gaseous HfF4, name: hafnium tetrafluoride by binary-encounter-Bethe (BEB) theory on G0W0 levels//ωB97X-D3(BJ) (remark: not checked against measurements) -> total electron-impact ionization cross section at 20 eV 1.19 Å², total electron-impact ionization cross section at 30 eV 3.64 Å², total electron-impact ionization cross section at 50 eV 6.28 Å², total electron-impact ionization cross section at 70 eV 7.51 Å², total electron-impact ionization cross section at 100 eV 8.13 Å², total electron-impact ionization cross section at 200 eV 7.54 Å²